First-principles data

BaYCuCoO₅ in #99 was studied in r2SCAN+U and HSE06, where its electronic permittivity equals 5.05, its ionic permittivity equals 11.9, its refractive index equals 2.25, its birefringence equals 0.130, its reflectance below the gap equals 0.148 and its electronic polarisability equals 15.6 Å³ per formula unit.

strontium tetrafluoroborate in #164 was studied in r2SCAN and r2SCAN+rVV10, where its electronic permittivity equals 1.90, its ionic permittivity equals 2.56, its refractive index equals 1.38, its birefringence equals 0.013, its reflectance below the gap equals 0.025 and its electronic polarisability equals 7.53 Å³ per formula unit.